Computed values

compound & space group & system & functional & result \\
\hline
Ti2CuAg3 & P-6m2 & - & PET-OMAD-S (machine-learned potential) & shear modulus (Hill average) 42.95 GPa; Young's modulus (Hill average) 116.3 GPa; highest zone-centre vibration of the computed cell 250.6 cm⁻¹; energy of mixing from TiCu2 and TiAg2 in the P6/mmm structure 32.67 meV/atom; Poisson's ratio (Hill average) 0.353; longitudinal speed of sound in a polycrystal 4.702 km/s \\
WMoRhRu & Pmmm & - & MACE-MPA-0 (machine-learned potential) & formation energy -0.07 eV per atom \\
BeMgZn2S4 & P-42m & -1.5% biaxial strain in the (100) plane, other dimensions held & MS1 & energy relative to the unstrained cell 5.023 meV/atom; mean in-plane stress, positive in tension -2.582 GPa \\
Bi4PdRh & P2/m & - & HSEsol & volume 23.5 Å³ per atom \\
In3Ga2P3As2 & Imm2 & - & HSE & lowest optical phonon at the zone centre (negative if imaginary) 53.36 cm⁻¹ \\
V2ZnCu & P4mm & - & WC & density of states within about 0.2 eV of the Fermi level 0.995 states/eV per atom; mean Fermi velocity 3.214 10⁵ m/s \\
scheelite-type yttrium arsenate & I4_1/a & - & HSE & computed band gap 6.22 eV \\
KIn2ClBr2 & I4/mmm & - & GGA-PBEsol & lowest optical phonon at the zone centre (negative if imaginary) 15.30 cm⁻¹; mean electronic relative permittivity 5.449; long-wavelength refractive index (mean over directions) 2.334 \\
Zr2ZnAl & P4/mmm & - & GGA-PBEsol & resistivity times mean free path, ρλ (mean over directions) 10.81 10⁻¹⁶ Ω m²; resistivity times mean free path, ρλ (in the basal plane) 8.591 10⁻¹⁶ Ω m²; resistivity times mean free path, ρλ (along c) 22.31 10⁻¹⁶ Ω m²; Poisson's ratio (Hill average) 0.318; longitudinal speed of sound in a polycrystal 5.242 km/s; transverse speed of sound in a polycrystal 2.708 km/s \\
CaBaTi2O6 & Amm2 & - & PET-OMAD-S (machine-learned potential) & bulk modulus 96 GPa \\
EuAg2GaGe & I4mm & - & HSE & elastic constant C13 51.57 GPa; elastic constant C33 104.7 GPa; elastic constant C44 34.81 GPa; largest spin moment on one atom 6.999 μB; Poisson's ratio (Hill average) 0.285; longitudinal speed of sound in a polycrystal 3.637 km/s \\
GeZr2S3Se3 & P3m1 & (10-10) biaxial strain, ε_∥ = +1.5%, ε_⊥ = 0 & DFT-LDA & energy relative to the unstrained cell 2.845 meV/atom; mean in-plane stress, positive in tension 1.357 GPa \\